cubic K₂SnH₆ [#225] by HSE06 hybrid DFT => theoretical electronic band gap 2.23 eV
cubic HfOsCoGa [#216] by PBEsol+DMFT => theoretical electronic band gap 0.00 eV
rhombohedral Sc₂In₂AlN₅ [#166], pressurized to 1.5 GPa by DFT (PBEsol) => theoretical electronic band gap 1.33 eV
Au2SiTe3 [Cmc21] by DFT-LDA => theoretical electronic band gap 0.63 eV
monoclinic AlNbO4 [C2/m], -2% biaxial strain in the (001) plane by HSE06 hybrid DFT => theoretical electronic band gap 5.17 eV
Cu2InGaS4 [I-4] by HSE06 hybrid DFT => theoretical electronic band gap 1.71 eV
hexagonal HfMo₂Se₂Te₄ [#187] by r2SCAN+rVV10 => theoretical electronic band gap 0.00 eV
monoclinic Zn₂Cd₄Te₅Se [#8] by evGW0@r2SCAN => theoretical electronic band gap 1.71 eV
orthorhombic Ga₃AlSb₄ [#38], uniaxial strain ε = +2.4% along [001] by r2SCAN meta-GGA => theoretical electronic band gap 0.44 eV
orthorhombic copper germanium telluride [#44], +2% biaxial (010) strain at constant perpendicular cell length by HSE06 hybrid DFT => theoretical electronic band gap 0.00 eV
orthorhombic iron monophosphide [#63] by PBEsol+DMFT => theoretical electronic band gap 0.00 eV
tetragonal Ag₂GaBSe₄ [#82] by DD-r2SCANH => theoretical electronic band gap 2.10 eV
Rb3VO4 [I-42m] by r2SCANh => theoretical electronic band gap 4.55 eV
rhombohedral ZnSnBi₂ [#160] by OFR2 => theoretical electronic band gap 0.00 eV
RaMg2TeS2 [Immm] by mBJ => theoretical electronic band gap 2.33 eV
rhombohedral PdPt₂Pb₂ [#166] by HSE06 hybrid DFT => theoretical electronic band gap 0.00 eV
monoclinic CoPtCu₁₀ [#12], pressurized to 3 GPa by HSE06 hybrid DFT => theoretical electronic band gap 0.00 eV
Na2InGaH4 [Amm2] by DSH => theoretical electronic band gap 1.92 eV
trigonal LaPtSb [#156] by BEEF-vdW => theoretical electronic band gap 0.00 eV
CaLaPb6 [Fm-3m] by HSE06 hybrid DFT => theoretical electronic band gap 0.00 eV
orthorhombic Rb₃K₃OSe₂ [#42] by DD-RSH-CAM => theoretical electronic band gap 3.17 eV
BaCuGaSn2 [I4mm], on the lattice of BaPtGaSn2 by r2SCAN meta-GGA => theoretical electronic band gap 0.00 eV
orthorhombic FeCo₂In₂Ga₂ [#69] by HISS => theoretical electronic band gap 0.00 eV
cubic vanadium disulfide [#205], lattice fixed to that of MnS₂ by DFT (PBEsol) => theoretical electronic band gap 0.00 eV